| Formula | Space group | System | Method | Remark | Result |
|---|---|---|---|---|---|
| TiC3O8 | Cmmm, #65 | - | PBE | doubtful | directional harmonic mean hole mass ⟨1/m_h*⟩⁻¹ 0.828 m₀ |
| Cs2CdHgCl6 | Fm-3m | - | PBE | doubtful | directional harmonic mean hole mass ⟨1/m_h*⟩⁻¹ 0.590 m₀ |
| ordered Sn0.1Si0.9 | I-4m2, #119 | +0.5% [001] uniaxial strain | GFN1-xTB (tight binding) | - | computed minimum direct band gap 0.406 eV |
| InBN2 | P-4m2, #115 | - | PBEsol | - | directional harmonic mean hole mass ⟨1/m_h*⟩⁻¹ 0.301 m₀ |